Simulation summary

InGa2AlP4 (space group P-4m2) by DFT (LDA) (remark: doubtful) => conduction-band effective mass 0.33 m_0
CuAu-ordered GaAlN2, +2.4% biaxial strain in the (001) plane by DFT (PBEsol) => conduction-band effective mass 0.25 m_0
Sc2GaN3 (space group I4/mmm, tetragonal) by GLLB-SC => conduction-band effective mass 0.37 m_0
Na4H3I (space group Pm-3m, cubic) by DFT (LDA) => conduction-band effective mass 0.45 m_0
calcite (CaCO3), at 10 GPa by DFT (r2SCAN) (remark: doubtful) => conduction-band effective mass 1.99 m_0
BeTe (space group F-43m, cubic) by PW91 => conduction-band effective mass 0.37 m_0
GaB2N2P (space group P3m1, trigonal) by DFT (r2SCAN) => conduction-band effective mass 0.41 m_0
ScInN2 (space group P4/mmm, tetragonal) by DFT (PBEsol) => conduction-band effective mass 0.12 m_0
zinc-blende ZnTe, at 2 GPa by DFT (PBEsol) => conduction-band effective mass 0.09 m_0 [lab value: ZnTe (cubic (Td), F-43m) at ambient pressure: electron mass = 0.12 m_e (single crystal)]
Ag2AlGaTe4 (space group I-4, tetragonal) by DFT (PBE) => conduction-band effective mass 0.07 m_0
Cs3LiF4 (space group Pm-3m, cubic) by DFT (PBEsol) => conduction-band effective mass 0.55 m_0
CaAl2Se4 (space group I-4, tetragonal) by DFT (PBEsol) => conduction-band effective mass 0.24 m_0